First-principles data

| Compound | Space group | Functional | Remark | Mixing enthalpy with respect to C2/m FeCo2Ni2 and C2/m FeCo2Pd2 [meV per atom] |
|---|---|---|---|---|
| triclinic Co4 Fe2 Ni3 Pd1 | P1 | DFT (r2SCAN) | doubtful: it includes the strain energy of another functional's geometry | 15.85 |